- c-BN, interstitial H (Hᵢ), charge 0, spin 1/2, about C3v symmetry, nucleus: B with 1 H at 1.31 Å and 3 N at 1.51 Å, with the most spin: PBEsol on HSE06 geometries isotropic ¹¹B hyperfine coupling constant 32.4 MHz, b(¹¹B) (A∥ = a + 2b) 41.3 MHz, ¹¹B nuclear quadrupole coupling eQV_zz/h -0.30 MHz, ∫(ρ↑ − ρ↓) dV over the atom's Voronoi cell 0.338 electrons